DFT results

| formula | symmetry | system | theory | result |
|---|---|---|---|---|
| wolframite-type MnMoO4 | P2/c | Cr substituting for Mo, 1 in 4 | DFT (PBEsol) | unit cell dimension a 4.452 angstrom; unit cell dimension b 5.428 angstrom; length of lattice vector c 4.801 angstrom; mean distance between the dopant and its 6 nearest neighbours 1.953 angstrom; volume change per atom -10.02 % |
| tetragonal MgZnO2 | P4/mmm | indium substitutional on magnesium (In_Mg), 1 out of 8 | DFT (PBEsol) | substitution energy 4.38 eV |
| rhombohedral HgCdSTe | R3m | (11-20) surface, d_slab = 4.4 Å | r2SCAN meta-GGA | average nearest-neighbor distance 2.557 angstrom; slab thickness between the outermost nuclei 3.100 angstrom; minimum interatomic distance 2.471 angstrom |
| NiAs-type chromium antimonide | P6_3/mmc | (11-20) surface, d_slab = 4.0 Å | SevenNet-0 (machine-learned potential) | surface energy γ 0.70 J/m2 |